We ran r²SCAN+rVV10 on an interstitial H atom in MgSc$_{7}$In$_{8}$Te$_{16}$ (C2/m) and found that its binding energy of one added H atom is -1.10 eV, its volume that one added H atom takes up is -9.1 Å³ and its change of the cell's net moment with one H atom added is 0.00 μB.
When Ag$_{2}$MgSiSe$_{3}$S (Cm) is calculated with an optimally tuned hybrid with spin-orbit coupling, the calculated band gap is 2.51 eV.